Simulation summary

At the r2SCAN level, O interstitial at the asymmetric Σ75 (3 $\bar{4}$ 0)/(2 $\bar{1}$1 10) grain boundary in bcc Mo (52.2°) (site ranked 104 of 142 from the most stable by a learned potential, 0.67 solute atoms per nm²) shows a nearest-neighbour O–Mo spacing (minimum) of 1.99 Å, a Bader charge on the oxygen solute of -1.25 e and a V$_{Vor}$ of solute O of 10.5 Å^3.